Computed values

Q: What does HSE06 ΔSCF on r2SCAN geometries give for an O atom (neighbours Ga at 1.79 Å (which has 4 O), Ga at 1.88 Å (5 O), Ga at 1.99 Å (5 O); 1.44 Å from the defect) at an O vacancy (charge +2; the missing O was bonded to 3 Ga; nearest metals Ga at 1.6 Å, Ga at 2.1 Å, Ga at 2.2 Å, Ga at 3.1 Å and Ga at 3.3 Å) in amorphous Ga2O3 (remark: not checked against measurements; a learned potential made the glass; includes a lasting rearrangement of the glass; without the cell's charged background, about 0.2 eV higher per unit of positive charge)?
A: The O 1s core-level binding energy shift relative to the O average in the defect-free film is 0.26 eV.

Q: What does LAK on r2SCAN geometries give for an O atom (bonded to 1 In and 2 Ga; 2.57 Å from the defect) at an O vacancy holding one H (charge -1; as H on metal; the missing O was bonded to 2 In and 2 Ga; nearest metals Ga at 1.9 Å, In at 2.1 Å, In at 2.2 Å, Ga at 2.3 Å and Ga at 3.6 Å) in amorphous oxide of In and Ga in the atomic ratio 1:1 (remark: such values missed their lab check; a learned potential made the glass; metals trap two of the electrons, and in HSE06 such forms are almost never as stable as charge +1)?
A: The electric quadrupole coupling constant C_Q of the O-17 nucleus is 5.88 MHz.

Q: What does LAK on r2SCAN geometries give for an In atom (bonded to 5 O at 2.06 to 2.30 Å) (the higher in coupling of 2 such) in amorphous oxide of In and Zn in the atomic ratio 5:1 (melt-quench model no. 5, without defects) (remark: such values missed their lab check, which had only other elements; a learned potential made the glass)?
A: The ¹¹⁵In C_Q is 213 MHz.

Q: What does rev-vdW-DF2 give for the reaction SiH3CH3* → CH3* + SiH3* on Si-terminated C54-TiSi2(111) precovered with 3.9 (Cp) per nm² (1.82 nm² cell) (remark: the layer has a lower arrangement that the search missed; the surface itself rearranges; the layer rearranges into a lower form than its reference; DFT didn't follow the whole path)?
A: The length of the breaking C-Si bond in the transition state is 2.13 Å, the transition-state imaginary-mode wavenumber with immobile slab atoms, sign dropped is 217 cm^-1, the Q_ads^TS (Bader, net) is -0.76 e and the ΔE_ZPE‡ for the forward reaction is -0.05 eV.

Task: estimate the r2SCAN+rVV10 result for the reaction Ga(NMe3)* + NMe3(g) → Ga(NMe3)2* at a top Ga atom (originally bonded to 5 F) on GaF3(01-12) surface at its five-coordinated site (periodic surface cell, 2.01 nm² in area) (remark: not checked against measurements; a state may be metastable).
Answer: reaction energy for uptake of the ligand 0.77 eV

Task: estimate the r2SCAN+rVV10 result for a short-circuited Pt(111)/wurtzite AlN(0001)/Pt(111) capacitor (8 cation planes thick, fcc Pt strained to fit the film, single domain, with 1/3 F added for each outermost cation at its top interface, polarized toward the top interface, at the interface that the polarization points toward) (remark: not checked against measurements; an electrode reconstructed; the film reconstructed here).
Answer: height of the film's outermost N atom relative to its last cation plane 0.46 Å

Q: What does PBEsol (partly with r2SCAN force constants) + T-matrix and Boltzmann transport give for Ti on B's site in cubic BAs [F-43m] (charge -1, 2 unpaired electrons, Ti relaxed off the site, like an interstitial beside a vacancy, no free-carrier scattering) (remark: the same calculation in r2SCAN missed its lab check on dopants that give free carriers; leaves out scattering by the defect's spin or reorientation; from a small supercell, whose images affect the defect strongly; sensitive to a small gap between the defect's levels)?
A: The lattice thermal conductivity at 300 K for a defect concentration of 1 × 10¹⁷ cm⁻³ is 1200 W/m-K, the phonon heat conductivity for 1 × 10¹⁸ defects per cubic centimetre at 300 K is 863 W/m-K, the lattice thermal conductivity at 300 K for a defect concentration of 1 × 10¹⁹ cm⁻³ is 291 W/m-K, the lattice heat conductivity for 1 × 10²⁰ defects per cubic centimetre at 300 K is 92.5 W/m-K and the lattice thermal conductivity κ_L (300 K, 1e21 defects/cm³) is 40.1 W/m-K.

Q: What does rev-vdW-DF2 give for the band of the bend of OH bonded to Hf and La (mixed with the bend of OH bonded to three La; one mode per cell) at the reacting site after the step O-HfCl3* + H2O → O-HfCl2(OH)* + HCl (earlier: HfCl4 binds at O-H and loses Cl as HCl) on hexagonal La2O3(0001) hydroxylated to 10.0 OH groups per nm² (computational cell 1.2 nm² in area) (remark: not checked against measurements; one of several forms of this termination; the product may have lower forms; less sure, as it couples to atoms that were held)?
A: The surface-normal component of the infrared intensity per cell is 21 km/mol.

Task: estimate the r²SCAN result for diffusion of the interstitial B in bulk tetragonal MoSi2 (remark: this method missed its lab check).
Answer: migration energy barrier 2.15 eV

Task: estimate the r²SCAN result for an O atom (bonded to 4 In; 3.67 Å from the defect) at interstitial H (charge +1; as a hydroxyl; nearest metals In at 2.6 Å, In at 2.6 Å, In at 2.6 Å, In at 2.7 Å and In at 2.8 Å) in amorphous In2O3 (remark: not checked against measurements; a learned potential made the glass; without the cell's charged background, about 0.2 eV higher per unit of positive charge; with the core hole its sign may differ).
Answer: ΔE_B(O 1s, initial state) with respect to the pristine-film O average 0.39 eV and O 1s binding energy shift without final-state effects, relative to the same atom in the absence of the defect 0.06 eV

Task: estimate the RPBE//rev-vdW-DF2 result for the elementary step *BOC(CH3)(CHC(CH3)(O)) → *acac + *B over Ir(100) (acac: acetylacetonate) (remark: not checked against measurements).
Answer: reaction energy at infinite separation of the adsorbed species 0.15 eV

Q: What does GGA-PBEsol give for the band of the umbrella of CH3 bonded to Si (3 modes per cell) at the reacting site after the step N-H* + SiMe3(NMe2) → N-SiMe3* + HNMe2 on aminated monoclinic HfO2(001) bearing 3.8 μ-NH2 and 3.8 μ-OH per nm² (computational cell 1.1 nm² in area) (remark: not checked against measurements; the product may have lower forms)?
A: The surface-normal component of the infrared intensity per cell is 14 km/mol.

Q: What does r2SCAN-D4/SMD//B3LYP-D4 with no outer waters give for the aqueous conversion of [Ge(H2PO4)2(OH)3]⁻ (trigonal bipyramidal, singlet, ligand bound by 2 phosphoryl O, protonated at phosphoryl O ×4) to [Ge(HPO4)(H2PO4)(OH)2]⁻ (tetrahedral, singlet, ligand bound by 2 phosphoryl O, protonated at phosphoryl O ×3) (balanced by liquid water; ligand, in any protonation state: phosphate) (remark: not checked against measurements)?
A: The ΔG°(25 °C) is -4.5 kJ mol⁻¹.

Task: estimate the HSE06 ΔSCF on r2SCAN+rVV10 geometries result for a surface Mg atom (bonded to 4 O, and to F of the adsorbate; level with the adsorbate-free surface's top heavy atom; one of 3 alike) beside reacted XeF2 (split into Xe (with no bond to the surface) and 2 × F (on Mg)) on clean MgO(100) (coverage 0.71 × 10¹⁴ cm⁻²) (remark: its lab check passed, but had no case like this; its calibration, in a metal, may not carry over; other products may be lower).
Answer: BE(Mg 2p3/2) relative to E_vac of the surface prior to adsorption (single-line experimental calibration) 54.30 eV

Task: estimate the r²SCAN result for a single H₂O (molecular or dissociated into 2 OH) in a-GaZnO (Ga:Zn = 1:2) (at a site beside a void where it rests at charge 0 as two hydroxyls, with O bonded to Ga at 1.86 Å, Ga at 1.88 Å, and O bonded to Zn at 2.01 Å, Zn at 2.06 Å, Zn at 2.07 Å) (remark: a learned potential made the glass; not checked against measurements, and a related check on crystals missed; one site in one model; includes a lasting rearrangement of the glass).
Answer: energy change on splitting the molecule into two hydroxyl groups -0.23 eV

Task: estimate the HSE result for Zn-on-Hf substitutional defect near the amorphous HfO2/amorphous InGa3Zn2O8 heterointerface (layer: amorphous HfO2, distance from interface 1: 1.7 Å, bonded atoms: 6 O) (remark: one site in one model; this method missed its lab check).
Answer: isotropic 17O hyperfine parameter at the most spin-polarized atom in charge state -1 -47.6 MHz

Q: What does r2SCAN molecular dynamics give for the As PKA in AlAs [F-43m] (E_PKA = 18.8 eV, one run, T = 0 K, 144 atoms, CN = 4 (Al), initial velocity along [0.32 -0.48 1], 26° off the PKA→bonded neighbor vector, impact parameter b = 1.1 Å to Al 2.2 Å ahead)?
A: The final number of aluminum vacancies (V_Al) is 1, the final number of arsenic vacancies (V_As) is 0.00, the number of surviving interstitials, off-site atoms and antisites is 1, the number of atoms relocated to another lattice site of their own species is 0.00 and the final distance of the primary recoil atom from its original lattice site is 0.2 Å.

Task: estimate the DD-r2SCAN result for C on Si's site next to a vacancy of O in alpha-quartz SiO2 [P3221] (net spin 0 μB at charge +2 and 1 μB at charge +1, in a metastable form at charge +2) (remark: one charge is never the lowest (negative U); such values missed their lab check).
Answer: classical (Franck-Condon) emission energy for radiative electron capture at charge +2 2.85 eV, vertical photoionisation energy for electron release from charge state +1 8.32 eV, vertical transition energy for radiative hole capture, initial charge state +1 2.26 eV and vertical absorption energy for exciting a valence band electron to the defect at charge +2 7.73 eV

Q: What does optB88-vdW//rev-vdW-DF2 give for SiCl4 on Co/Si-terminated CoSi(100) with 0.6 iPr-dad nm⁻² preadsorbed (1.56 nm² cell, iPr-dad: 1,4-diisopropyl-1,4-diazabutadiene) (remark: the same calculation in rev-vdW-DF2 missed its lab check on clean surfaces; the clean surface's cell may differ in width)?
A: The change in adsorption energy relative to the clean surface (positive = weaker binding) is -0.10 eV.

Task: estimate the ωB97X-D3(BJ) result for the transition state of the gas-phase ligand exchange Co(EtCp)2 + AlH3 → CoH(EtCp) + AlH2(EtCp) (quartet path, step 1 of 2).
Answer: distance between the Al and C atoms that become bonded in the reaction 2.37 Å and Al–C Mayer BO (bond made in the reaction) 0.37

Task: estimate the DD-r2SCAN result for a P dopant on a Si site neighboring a N dopant on an O site in zircon-type ZrSiO4 (ground-state configuration in each charge state) (remark: not checked against measurements).
Answer: lowest principal elastic dipole moment at charge 0 (positive sign: defect expands the lattice) -4.1 eV, middle principal value of the elastic dipole tensor P_ij at q = 0 (positive = expands the crystal) 0.3 eV and largest principal value of the elastic dipole tensor in charge state 0 (positive for lattice expansion) 0.5 eV

Task: estimate the transition-state theory on RPBE with PBEsol's prefactor result for an individual cobalt adatom on a two-monolayer pseudomorphic silver film on Pt(111) (remark: not checked against measurements; the added element's arrangement is assumed; only a scale, as the barrier is under 3 kT).
Answer: Γ_hop per path in the easiest direction at 25 °C 1.5e+12 s⁻¹, Γ_hop per path in the easiest direction at 100 °C 1.6e+12 s⁻¹, Γ_hop per path in the easiest direction at 250 °C 1.8e+12 s⁻¹ and Γ_hop per path in the easiest direction at 400 °C 1.9e+12 s⁻¹

Q: What does LDA on PBEsol geometries give for randomly distributed F_Si substitutional defects in NiSi [Pnma] (defect-to-lattice-site ratio 6.2:100, corresponding to 12% of the silicon positions) (remark: many defects may have changed form on relaxing; a cell changed shape, which a film might not allow)?
A: The N(E_F) is 0.32 states/(eV atom).

Q: What does RPBE ΔSCF on r2SCAN+rVV10 geometries give for a Cl atom (in Cl4W; bonded to W, and to 2 Co of the surface; Cl-W 2.40 Å, Cl-surface Co 2.53 to 2.61 Å) of reacted WCl6 (split into Cl4W (on Co) and 2 × Cl (on Co)) on bare Co(0001) (coverage 1.19 per nm²) (remark: its lab check passed, but had no case like this; other products may be lower)?
A: The Cl 2p3/2 BE (vs. E_F, one-point calibration to experiment) is 198.85 eV.

Q: What does GGA-PBEsol give for the band of the symmetric Si-C stretch of CH3 bonded to Ru and Si (one mode per cell) at the reacting site after the step SiHMe3 → SiMe3* + H* on bare Ru(0001) surface (computational cell 1.0 nm² in area) (remark: not checked against measurements; the product may have lower forms)?
A: The surface-normal component of the infrared intensity per cell is 0.4 km/mol.

Task: estimate the r2SCAN on HSE06 geometries result for a Be interstitial defect in c-Si (charge +1, spin 1/2, about D3d symmetry, nucleus: Si with 4 Si at 2.35 to 2.37 Å, 4.47 Å from the atom with the most spin, mean of 6 alike) (remark: the isotropic part lacks core polarization).
Answer: isotropic hyperfine interaction with the ²⁹Si nucleus -20.3 MHz and ²⁹Si anisotropic hyperfine parameter b (with A∥ = a + 2b) 0.45 MHz

Q: What does ωB97X-D3(BJ) give for gaseous RhH2Cl?
A: The dipole moment μ is 3.88 D.

Q: What does binary-encounter-Bethe (BEB) theory on G0W0 levels//ωB97X-D3(BJ) give for gaseous GeMe2Cl (name: chlorodimethylgermanium) (remark: not checked against measurements)?
A: The electron-impact total ionization cross section (TICS) at 10 eV is 0.243 Å², the electron-impact total ionization cross section (TICS) at 12 eV is 0.719 Å², the electron-impact total ionization cross section (TICS) at 15 eV is 2.37 Å², the electron-impact total ionization cross section (TICS) at 20 eV is 5.76 Å², the electron-impact total ionization cross section (TICS) at 30 eV is 10.2 Å² and the electron-impact total ionization cross section (TICS) at 50 eV is 13.4 Å².

Q: What does LAK on r2SCAN+rVV10 geometries give for 2H-MoTe2 (P63/mmc) with F on 1% of the Te sites (2.6×10²⁰ cm⁻³) (bulk layered crystal, periodic array of neutral dopants, at the undoped r2SCAN+rVV10 lattice, site symmetry m, no spin-orbit coupling) (remark: not checked against measurements; another form is close in energy, and other methods may prefer it)?
A: The F share of the CB edge is 0.2 % and the CB edge exchange splitting (minority spin minus majority spin) is -0.001 eV.

Q: What does DD-PBE0 on HSE06 geometries give for a Si monovacancy neighboring a P dopant on a Si site in 3C-SiC (3C polytype, charge 0, spin 3/2, about Cs symmetry, nucleus: Si with 4 C at 1.84 to 1.90 Å, 1.84 Å from the atom with the most spin) (remark: the isotropic part lacks core polarization)?
A: The isotropic hyperfine interaction with the ²⁹Si nucleus is 9.06 MHz and the ²⁹Si anisotropic hyperfine parameter b (with A∥ = a + 2b) is -0.19 MHz.

Task: estimate the r²SCAN result for a regular C-C bond near the interface of SiO2 with the (0001) and (000-1) faces of 4H-SiC (model 4) (1.1 Å into the 4H-SiC from interface 1, the Si face, (0001), of 4H-SiC against SiO2, total charge 0, reaction: C-C + H2S → C-SH + H-C) (remark: one path at one site in one model; an end point may not be fully relaxed; more than one step, with one saddle converged; not checked against measurements).
Answer: energy of the transition state with respect to the neutral site plus free H2S 4.43 eV

Task: estimate the RPBE//rev-vdW-DF2 result for cleavage of WO2Cl2* into WO2Cl* + Cl* on a tetragonal WSi2(112) slab terminated by Si and pre-covered by 4.0 N(CH3)2 per nm² (slab area 1.24 × 10⁻¹⁴ cm² per cell) (remark: the surface itself rearranges; the layer rearranges into a higher form than its reference, and a lower one may exist; the saddle has no imaginary mode on a rigid slab; the reactant is unbound in this method, so this means little).
Answer: activation barrier relative to the adsorbed reactant 0.62 eV